Computed values

compound & space group & method & phonon-limited resistivity at 300 K [μΩ cm] \\
\hline
LaAg2Si2 & I4/mmm & DFT-r2SCAN & 15.0 \\
ordered Sc$_{5}$Ge$_{1.5}$Si$_{1.5}$ & P$\bar{6}$2m & DFT-r2SCAN & 92.0 \\
B11 AgTi & P4/nmm & DFT-r2SCAN & 10.0 \\
Pd3S & Cmcm & DFT-r2SCAN & 30.0 \\